crystal & space group & method & ΔH$_{f}$ [eV per atom] \\
\hline
Mo$_{2}$P$_{2}$O$_{7}$ & C2/c & r2SCAN+U & -2.09 \\
Hf3N4 & Imma & r2SCAN & -1.86 \\
Cu2ZnTiS4 & I-4, no. 82 & HSE06 & -0.89 \\
TaNi2Pd & P4/nmm & r2SCAN & -0.35 \\